Computed values

PBEsol run on TiTaSi4 in Amm2, neutral hydrogen interstitial defect (H_i), vs. pure elements, 30 atoms/cell finished: formation energy = 1.27 eV
PW91 run on CsCl-type ScAg, (110) surface plane, d_slab = 4.9 Å finished: density of states within about 0.2 eV of the Fermi level = 1.259 states/eV per atom
MACE-MPA-0 (machine-learned potential) run on Co5AgPd in P2_1/m finished: shear modulus (Hill average) = 75.38 GPa, Young's modulus (Hill average) = 196.3 GPa, highest zone-centre vibration of the computed cell = 275.7 cm⁻¹, energy of mixing from Co5Pd2 and Co5Ag2 in the R-3m structure = 6.123 meV/atom, Poisson's ratio (Hill average) = 0.302, longitudinal speed of sound in a polycrystal = 5.301 km/s
HSE06 run on Sn3SSe2 in P-3m1, (10-10) surface, 14.4 Å film (remark: doubtful: the step to a band edge, which was taken from another method's bands, may not hold here) finished: calculated smallest direct gap = 0.598 eV
r²SCAN run on In2TeSe in R3m, ultrathin sheet, number of layers: 1 (remark: doubtful) finished: ionization energy = 5.58 eV
PBE run on half-Heusler hafnium nickel tin in F-43m, (110) surface plane, d_slab = 10.8 Å finished: work function = 4.24 eV
optB88-vdW run on NbVW2S7Se in Pm finished: formation energy = -1.01 eV/atom
optB88-vdW run on WSTe in Pm, ultrathin sheet, thickness of 2 layers (remark: doubtful) finished: work function = 4.19 eV
PET-OMat-S (machine-learned potential) run on Cu4Zr3Pd in Im-3m finished: highest zone-centre vibration of the computed cell = 218.9 cm⁻¹
HSE06 run on cesium hexabromoplatinate (Cs2PtBr6), slab cut parallel to the (110) plane, thickness of about 8 Å, with substitution of the outermost Br by I finished: calculated smallest direct gap = 1.826 eV
PBEsol run on PbMgSe2 in R-3m, (11-20) surface, 6.1 Å film finished: ionization energy = 4.35 eV
RPBE+D3 run on In2SeS in R3m, ultrathin sheet, number of layers: 1 (remark: doubtful) finished: ionization energy = 6.08 eV